Simulation summary

Calculations on the B step (close-packed, with a triangular microfacet) on the (111) surface of Ni (Fm-3m) (unreconstructed, one layer high, from the vicinal (553) surface with terraces 9.2 Å wide) with RPBE on rescaled PBEsol geometries (remark: the same calculation in r2SCAN+rVV10 missed its lab check) yield a step formation energy per period of 331 meV and a step formation energy per length of 131.9 meV/Å. Calculations on the step edge parallel to [010] between (100) terraces of cubic platinum (Fm$\bar{3}$m) (obtained from the unreconstructed stepped (301) surface with single-layer steps and 5.9 Å terraces) with RPBE on rescaled PBEsol geometries (remark: the same calculation in r2SCAN+rVV10 missed its lab check) yield a step formation energy per period of 168 meV and a step formation energy per length of 42.1 meV/Å.